HSE06+BSE gives tetragonal Mg1 O2 Zn1 in No. 141 (pressure: 7.5 GPa) a refractive index at 589 nm including excitonic effects of 1.950.
G0W0+BSE predicts that tetragonal Ga1 In1 Na2 S4 in No. 82 has a refractive index at 589 nm including excitonic effects of 2.314.
HSE06+BSE predicts that Al1 N1 (biaxial ε_∥ = -0.8%, (11-20) plane) has a refractive index at 589 nm including excitonic effects of 2.203. Measurements on unstrained Al1 N1 (wurtzite, P63mc) find a refractive index of 2.2 (300 K).
G0W0+BSE gives monoclinic Ge1 O4 Ti1 in No. 9 (biaxial ε_∥ = +2%, (100) plane) a refractive index at 589 nm including excitonic effects of 1.706.
HSE06+BSE gives orthorhombic Ge2 N2 O1 in No. 36 (biaxial ε_∥ = +1.6%, (001) plane) a refractive index at 589 nm including excitonic effects of 2.029. Experiment gives Ge2 N2 O1 (phase not stated) a refractive index of 1.8 (film, GeO2 layer nitrided by long ammonia anneal).
HSE06+BSE gives rhombohedral Ba2 O1 S1 in No. 166 a refractive index at 589 nm including excitonic effects of 2.388.
HSE06+BSE predicts that monoclinic Al1 La1 O3 in No. 11 has a refractive index at 589 nm including excitonic effects of 1.933. Experiment gives Al1 La1 O3 (phase not stated) a refractive index of 4.98 (at 299792 nm, at 1 THz).
G0W0+BSE gives monoclinic Ba1 O8 P2 Si1 in No. 12 (pressure: 6 GPa) a refractive index at 589 nm including excitonic effects of 1.706.
HSE06+BSE predicts that tetragonal ZrO2 (uniaxially strained by +3% along [100]) has a refractive index at 589 nm including excitonic effects of 2.342. Experimentally, ZrO2 (tetragonal, P42/nmc) has a refractive index of 2.05 (film, visible region, approximate).
HSE06+BSE predicts that monoclinic Br1 I1 Pb1 in No. 11 (biaxial ε_∥ = +2%, (100) plane) has a refractive index at 589 nm including excitonic effects of 2.698.
HSE06+BSE predicts that zinc-blende ZnS in F-43m has a refractive index at 589 nm including excitonic effects of 2.604. As measured, it has a refractive index of 2.4 (β).
HSE06+BSE predicts that w-BN in P63mc has a refractive index at 589 nm including excitonic effects of 2.120. In the lab, BN (cubic (zincblende), F-43m) shows a refractive index of 2.117 (at 589 nm, 300 K).
G0W0+BSE gives rhombohedral Mg1 O3 Si1 in No. 155 a refractive index at 589 nm including excitonic effects of 1.706. In the lab, Mg1 O3 Si1 (clinoenstatite) shows a refractive index of 1.66 (at 589 nm, single listed index).
HSE06+BSE gives InGaO3 in R3c (+1.5% biaxial strain in the (0001) plane, other dimensions held) a refractive index at 589 nm including excitonic effects of 2.154.
HSE06+BSE predicts that rhombohedral Hg1 Mg1 S2 in No. 166 (biaxial ε_∥ = +0.5%, (0001) plane) has a refractive index at 589 nm including excitonic effects of 2.695.
HSE06+BSE predicts that orthorhombic Mg1 O4 Zn3 in No. 38 has a refractive index at 589 nm including excitonic effects of 2.047.
HSE06+BSE gives rhombohedral I2 Mg1 in No. 166 a refractive index at 589 nm including excitonic effects of 2.311.
HSE06+BSE gives tetragonal Ga1 In1 Li2 O4 in No. 82 a refractive index at 589 nm including excitonic effects of 1.980.
HSE06+BSE gives columbite-type SnO2 a refractive index at 589 nm including excitonic effects of 2.135. Experimentally, SnO2 (rutile, P42/mnm) has a refractive index of 2 (approximate).
G0W0+BSE gives orthorhombic O4 Sn1 Zr1 in No. 65 a refractive index at 589 nm including excitonic effects of 2.086.
HSE06+BSE gives orthorhombic Cl1 I2 Li3 in No. 44 (+1.5% biaxial strain in (001), no Poisson relaxation) a refractive index at 589 nm including excitonic effects of 1.974.
HSE06+BSE gives cotunnite HfO2 in Pnma (-2% uniaxial strain along [010]) a refractive index at 589 nm including excitonic effects of 2.347. When unstrained HfO2 (phase not stated) is measured, the refractive index is 1.95 (infrared).
HSE06+BSE gives hexagonal Al2 O3 in No. 194 a refractive index at 589 nm including excitonic effects of 1.850. Measurements on Al2 O3 (sapphire, R-3c) find a refractive index of 1.76 (birefringent).
HSE06+BSE gives zinc-blende MgTe a refractive index at 589 nm including excitonic effects of 2.744.